Computed values

WF6 adsorbed on chlorinated m-HfO2(-111) (2.3 nm⁻² terminal Cl, 6.9 nm⁻² bridging Cl), adsorbed without dissociation, 0.76/nm² / r2SCAN+rVV10 / shortest nonbonded distance from adsorbate W to surface Cl 4.03 Å / largest change in W-F bond length on adsorption 0.008 Å